DFT results

InGa3AlP4As in Cm by DFT (LDA) (remark: doubtful: it includes the strain energy of another functional's geometry) → energy of mixing from Ga4AlP4As and In4AlP4As in the Cm structure 5.447 meV/atom